Simulation summary

compound & symmetry & case & theory & result \\
\hline
double perovskite Ca$_{2}$ScSbO$_{6}$(010) surface & - & 5.6 Å thick layer & HISS+SOC & calculated smallest direct gap 4.915 eV \\
Ca-Pt-In compound Ca$_{8}$PtIn$_{2}$ & P-1 & - & SOGGA & density of states within about 0.4 eV of the Fermi level 0.758 states/eV per atom \\